amorphous oxide of Ga and Zn in the atomic ratio 5:1, O atom (bonded to 3 Ga; 3.08 Å from the defect) at interstitial H (charge -1; as H on metal; nearest metals Ga at 1.6 Å, Ga at 2.1 Å, Ga at 2.5 Å, Ga at 3.0 Å and Ga at 3.7 Å) / LAK on r2SCAN geometries (remark: such values missed their lab check; a learned potential made the glass; usually not the lowest form at this charge; includes a lasting rearrangement of the glass) / C_Q (e²qQ/h) of ¹⁷O: 5.55 MHz
lone Al ad-atom on Ru(10-10) / transition-state theory on r2SCAN+rVV10 with PBEsol's prefactor (remark: this method missed its lab check on barriers; the slab's magnetism may be an artefact; the prefactor is assumed, and may be tenfold off) / adatom hop rate per path along the easy diffusion direction at 25 °C: 1.6e+06 s⁻¹ / adatom hop rate per path along the easy diffusion direction at 100 °C: 3.2e+07 s⁻¹ / adatom hop rate per path along the easy diffusion direction at 250 °C: 9.3e+08 s⁻¹ / adatom hop rate per path along the easy diffusion direction at 400 °C: 6.1e+09 s⁻¹
SiMe3Cl adsorbed on α-cristobalite SiO2(101) with 4.9 NH2 per nm², coverage 0.61 per nm², intact / RPBE-D3//r2SCAN+rVV10 (remark: not checked against measurements; the surface is metastable, as it has a lower form) / E_slab+ads − E_slab − E_ads,free: -0.50 eV
CH2CHCH* + O* -> CHCHCH* + OH* on Ir (100) / harmonic transition-state theory on r2SCAN+rVV10//rev-vdW-DF2 (remark: the same calculation in rev-vdW-DF2 missed its lab check on barriers) / log10 of the forward rate constant in s⁻¹ at 200 °C, per site at unit coverages: 0.7 / log10 of the forward rate constant in s⁻¹ at 300 °C, per site at unit coverages: 2.9 / log10 of the forward rate constant in s⁻¹ at 400 °C, per site at unit coverages: 4.5 / log10 of the reverse rate constant in s⁻¹ at 300 °C, per site at unit coverages: -2.3
gaseous Ga(NHMe), name: (methylamido)gallium / binary-encounter-Bethe (BEB) theory on Hartree-Fock orbitals with an ωB97M-V threshold (remark: this method missed its lab check) / maximum total electron-impact ionization cross section: 8.95 Å²
Ti-doped m-Hf0.25Zr0.75O2 (P21/c), 6.25 cat% Ti, stress-free, one quasi-random Zr23Hf7Ti2O64 cell / PBEsol (remark: not checked against measurements) / energy difference from the polar Pca2_1 phase, E − E(Pca2_1): -57.6 meV per formula unit
antipolar Pbca phase of HfO2 with 12.5% cation-site Gd and 6.25% anion-site F substitution, stress-free, one quasi-random Hf28Gd4O60F4 cell / PBEsol (remark: not checked against measurements) / smallest pseudocubic lattice constant: 5.056 Å / intermediate edge length of the pseudocubic cell: 5.113 Å / longest edge of the pseudocubic cell: 5.254 Å
ceria (CeO2) in Fm-3m, Er on Ce's site / r2SCAN / net atomic charge of Er from Bader analysis, defect charge state +2: 2.22 e / net atomic charge of Er from Bader analysis, defect charge state +1: 2.23 e / net atomic charge of Er from Bader analysis, defect charge state -1: 2.24 e
HfSiO4 in I41/amd, substitutional Rh on the Si site (Rh_Si) / HSE06 (remark: less sure for a partly filled d or f shell; an unsure finite-size correction; the host's gap may be too narrow) / (4−/5−) CTL above the VBM: 6.32 eV / (4−/5−) CTL below the CBM: 0.93 eV
Ba:Hf0.5Zr0.5O2 in the antipolar Pbca phase, 3.12 cation% Ba, with compensating V_O on 1.56% of O sites, clamped to the polar phase's (001) plane at -1% biaxial strain, in its own lowest orientation, one quasi-random Zr16Hf15BaO63 cell / r2SCAN (remark: not checked against measurements) / energy relative to the polar orthorhombic Pca2_1 film: -19.7 meV per formula unit
corundum (Al2O3), substitutional Zr on the Al site adjacent to substitutional Mg on the Al site (Zr_Al–Mg_Al), charge -1, spin 1/2, about C1 symmetry, nucleus: Al with 6 O at 1.80 to 2.00 Å, 3.27 Å from the atom with the most spin / PBEsol on HSE06 geometries / ²⁷Al quadrupolar coupling constant: -4.24 MHz / spin-up minus spin-down electron count in the atom's Voronoi cell: 0.007 electrons
reaction H3PO4 + SiF3(OGa(OH)2(H2O)) → SiF3(OP(O)(OH)2) + Ga(OH)3(H2O) in aqueous solution, undissociated molecules at 1 mol/L in pure water, no explicit solvent / r2SCAN-D4/SMD//B3LYP-D4 (remark: checked against only a few measurements) / reaction Gibbs energy ΔrG at 25 °C: 45.2 kJ mol⁻¹
outward migration of nitrogen at the Si/Ti-terminated (0001) surface of Ti5Si3, the most weakly bound atom of an adsorbed layer of 4.2 N atoms/nm² (2 per cell), with the others left on the surface, from its most stable site up to 2.15 Å deep to that on the surface / rev-vdW-DF2 (remark: not checked against measurements; a whole plane shifted sideways, so it may depend on the slab's size; a lower route may have been missed; rough, as the saddle is mainly a motion of other atoms) / ZPE correction to Ea: -0.02 eV / pre-exp. factor (300 °C): 8.5e+12 s⁻¹
unsupported 6-cation-layer (001) slab cleaved from ferroelectric o-Hf0.5Zr0.5O2 (Pca21), polar axis c, Hf and Zr in alternate planes, 1×2 cell, with 2 × (OH⁻ added on the positive face and H⁺ added on the negative face), doped with 2 Nd for Hf and 1 O vacancy per 53 Å² cell, dopants in the outermost cation layer at the polarization's positive face / LDA on r2SCAN+rVV10 geometries (remark: the same calculation in r2SCAN+rVV10 missed its lab check; includes a lasting rearrangement of the host; the doped film is only metastable with the dopants in the middle; includes a rearrangement of a face with the dopants in the middle) / dopant segregation energy referenced to the mid-film site, negative when segregation is favored: -0.531 eV per Nd
Ge(110), with one F on each top Ge atom, etch step (*Ge)(*GeF)GeF2 + HF(g) → (*Ge)GeF3 + *GeHF (HF breaking the Ge-Ge chain bond; once the site has reacted with 1 F2), 1.36 nm² cell / transition-state theory on rev-vdW-DF2//r2SCAN+rVV10 (remark: r2SCAN+rVV10 missed its lab check on barriers) / log10 reaction rate (s⁻¹ per free site, from gas, 1 Torr, 25 °C): -9.1 / log10 reaction rate (s⁻¹ per free site, from gas, 1 Torr, 250 °C): -3.8 / log10 reaction rate (s⁻¹ per free site, from gas, 1 Torr, 600 °C): -0.9 / log₁₀ of the surface reaction rate constant k (s⁻¹) from the adsorbed state at 25 °C: -4.9 / log₁₀ of the surface reaction rate constant k (s⁻¹) from the adsorbed state at 250 °C: 2.7 / log₁₀ of the surface reaction rate constant k (s⁻¹) from the adsorbed state at 600 °C: 6.8
amorphous oxide of Ga and Zn in the atomic ratio 1:5, Zn atom (bonded to 4 O at 1.94 to 2.07 Å), defect-free, quenched sample 3 / HSE06 on r2SCAN geometries (remark: such values missed their lab check; a learned potential made the glass) / C_Q (e²qQ/h) of ⁶⁷Zn: 33.5 MHz
zinc-blende Al0.67Sc0.33N co-doped with 2.08% Hf on the cation sublattice and 2.08% C on the anion sublattice, stress-free, one quasi-random Al31Sc16HfCN47 cell / HSE06 on r2SCAN+rVV10 geometries (remark: this method missed its lab check) / computed Eg (counting any defect levels): 3.11 eV
the aqueous cleavage of the Ga-N bond of Ga(OH)F(H2O)-NHGa(OH)2(H2O) (a cluster model of GaN) by HCl, 3 further explicit waters, etchant at 1 mol/L, its parts already together, a path on which the metal first binds the new group / ωB97M-V/C-PCM//B3LYP-D4 (remark: this method missed its lab check; includes the metal's uptake of water; the metal may hold too few waters; forms with a further bridge, which can be much lower, were left out) / free energy of the pre-reaction complex with respect to the isolated reactants at 25 °C: -58.1 kJ mol⁻¹ / activation free energy from the separated reactants to the first transition state (Ga–Cl bond formation) at 25 °C: -11.3 kJ mol⁻¹ / ΔG of the intermediate vs. separated reactants (bond intact, new ligand other than H2O on the metal, 25 °C): -44.5 kJ mol⁻¹ / ΔG of TS2 vs. separated reactants (Ga–N cleavage, 25 °C): -11.4 kJ mol⁻¹ / Gibbs energy ΔG of the post-reactive complex relative to the reactants at infinite separation (25 °C): -66.7 kJ mol⁻¹
amorphous Si3N4 slab bearing 4.3 NH2 and 4.3 NH per square nanometer of surface, etch step (*N)SiF3 + HF(g) → *NH + SiF4(g) (HF breaking the last Si-N back bond; once the site has reacted with 2 HF), at the Si that starts bonded to F at 1.58, F at 1.58, F at 1.58 and N at 1.67 Å, whose 1.67 Å bond breaks, 1.16 nm² cell / rev-vdW-DF2//r2SCAN+rVV10 (remark: r2SCAN+rVV10 missed its lab check on barriers; a higher saddle may lie on the way; its edge-sharing tetrahedra may be unusually reactive; one patch of a glass that a learned potential made; one site of one small amorphous model; the surface is metastable, as it has a lower form) / activation energy from the adsorbed state: 1.31 eV / transition-state energy relative to the separated reactants: 0.50 eV / reverse activation energy relative to the adsorbed products: 0.90 eV
V_O near the SiO2/GaN interface on the polar faces of GaN, 3.0 Å into the amorphous SiO2 from interface 1, the Ga face, (0001), of GaN against SiO2, total charge 0, reaction: among the atoms of Si-Si + HF, a step that breaks Ga-F, Si-Si and O-H and forms Ga-H, Si-F and Si-F / HSE06 (remark: one path at one site in one model; not checked against measurements) / energy change from the isolated neutral site and gaseous HF to the initial state: -0.97 eV / FS energy referenced to the separated reactants, neutral site and gas-phase HF: -2.05 eV
isolated Cu adatom on Al(111) whose top layer contains W at a fraction of 1/4 / r2SCAN+rVV10 (remark: the adatom is metastable, as it's lower once it enters or rearranges the surface; the added element's arrangement is assumed) / exchange-reaction energy with a surface atom: -0.359 eV
2H-MoSe2 (space group P63/mmc) with Sb replacing 1% of the Se atoms (3.2×10²⁰ cm⁻³), bulk layered crystal, periodic array of neutral dopants, at the undoped r2SCAN+rVV10 lattice, no spin-orbit coupling / LAK on r2SCAN+rVV10 geometries (remark: not checked against measurements) / εv − εF for the undoped host with a jellium background at matched hole concentration: 0.182 eV
amorphous oxide of In and Zn in the atomic ratio 1:3, O atom (bonded to 1 In and 3 Zn; 3.84 Å from the defect) at two interstitial H from a split H2 (charge 0; as one H on metal and a hydroxyl; the metals nearest to either H are Zn at 1.6 Å, Zn at 2.3 Å, Zn at 2.4 Å, Zn at 2.4 Å and Zn at 2.6 Å) / HSE06 on r2SCAN geometries (remark: such values missed their lab check; a learned potential made the glass) / C_Q (e²qQ/h) of ¹⁷O: 2.10 MHz
isolated W adatom on strained Cu(110) (in-plane εxx = εyy = −1.5%) / r2SCAN+rVV10 (remark: this method missed its lab check on metal adatoms; one such structure, met by chance) / free-atom-referenced adsorption energy once the atom has entered or restructured the surface: -4.809 eV
bixbyite In2O3 in Ia-3, H in an interstitial position adjacent to F in an interstitial position (H_i–F_i), net spin 1 μB at charge +1 and 0 μB at charge 0 / HISS (remark: the host also self-traps holes; such values missed their lab check) / vertical optical ionization energy, hole to the valence band, initial charge state +1: 1.97 eV
Mn5/Ti(0001), lowest form found, unreacted with the surface / PBEsol (remark: the same calculation in r2SCAN+rVV10 missed its lab check; a larger cell may hold a lower, longer shape; the program warned about an electronic state; the slab's magnetism may be an artefact) / cohesive energy per atom of the adsorbed cluster, including its bonding to the surface, vs. free atoms (positive = bound): 4.01 eV
Nb(CH3)* dissociation to Nb* + CH3* on the Si-terminated (10-12) surface of NbSi2 with a precoverage of 9.8 Si per nm², 1.53 nm² cell / harmonic transition-state theory on rev-vdW-DF2 (remark: this method missed its lab check on clean surfaces' barriers; the surface itself rearranges) / log10(kf/s⁻¹) at 200 °C: 5.6 / log10(kf/s⁻¹) at 300 °C: 6.6 / log10(kf/s⁻¹) at 400 °C: 7.3 / log10 of the reverse rate constant in s⁻¹ at 300 °C, per site at unit coverages: 0.7
fluorinated anatase TiO2(001) with 4.7 terminal F/nm², after 2:1 F-for-O substitution at 0.8 O/nm², removal of one surface atom as TiF4(g), 1.28 nm² cell / r2SCAN+rVV10 (remark: not checked against measurements; a rebuilt layer, which a real surface needn't reach; an upper bound) / ΔE_removal at the most favorable site found, with any ligands drawn from the surface: 5.20 eV
OH-terminated amorphous InGaZnO4 (6.9 OH nm⁻²), B atom (in BCl; bonded to Cl, and to 2 O of the surface) of the adsorbed product of the step O-H* + O-BCl2* → (O)2BCl* + HCl (earlier: BCl3 binds at O-H and loses Cl as HCl), coverage 0.86 per nm² / PBEsol ΔSCF on r2SCAN+rVV10 geometries (remark: its lab check passed, but had no case like this; one small patch, and a learned potential made the glass; the surface is metastable, as it has a lower form; the product may have lower forms) / binding energy Eb of the boron 1s level with respect to the vacuum level of the surface without adsorbates (calibrated to one measured line): 196.68 eV
decomposition of adsorbed SiH2Cl2 to adsorbed SiH2Cl and adsorbed Cl on silicon-terminated NiSi2(111) with 15.6 preadsorbed silicon atoms per square nanometer, 1.15 nm² cell / r2SCAN+rVV10//rev-vdW-DF2 (remark: the same calculation in rev-vdW-DF2 missed its lab check on clean surfaces' barriers) / activation barrier relative to the adsorbed reactant: 0.64 eV / ETS relative to the gas-phase reactant: 0.32 eV / ΔEa,app (covered − clean), with gas-phase reference states: 0.01 eV
gaseous ClO3F, name: fluorotrioxochlorine / binary-encounter-Bethe (BEB) theory on G0W0 levels//ωB97X-D3(BJ) (remark: not checked against measurements) / total ionization cross section at an incident electron energy of 200 eV: 6.81 Å² / total ionization cross section at an incident electron energy of 500 eV: 4.43 Å² / total ionization cross section at an incident electron energy of 1000 eV: 2.80 Å²
4H-SiC in P63mc, B on C's site next to Mg on Si's site, on the quasi-cubic site of C and the quasi-cubic site of Si, net spin 0 μB at charge -1 and 1 μB at charge -2, in a metastable form at charge -1 / DD-r2SCAN (remark: such barriers missed their lab check, and real ones can be far lower) / classical activation energy for electron capture at charge -1, from the CC diagram: 0.84 eV / nonradiative electron capture barrier in the Marcus approximation, charge state -1 before capture: 0.89 eV / height of the crossing point above the initial-state minimum in the configuration coordinate diagram, hole capture at q = -2: 2.32 eV / Marcus activation energy for hole capture by the defect in charge state -2: 1.21 eV